DFT results

Sn<sub>4</sub>Ni<sub>5</sub>Cu<sub>3</sub>Zr<sub>4</sub> (space group P-43m, #215), lattice fixed to that of Zr<sub>4</sub>Ni<sub>5</sub>Ag<sub>3</sub>Sn<sub>4</sub> / r²SCAN / average nearest-neighbor distance ⟨d<sub>NN</sub>⟩: 2.788 angstrom / mean Cu-site bond distance (CN = 8): 2.811 angstrom
PtSSe (space group P3m1, #156), +3% biaxial strain in (0001), no Poisson relaxation / r²SCAN+rVV10 / average nearest-neighbor distance ⟨d<sub>NN</sub>⟩: 2.478 angstrom / shortest center-to-vertex distance in the Pt coordination polyhedron: 2.443 angstrom / distance from Pt to its farthest first-shell neighbor: 2.524 angstrom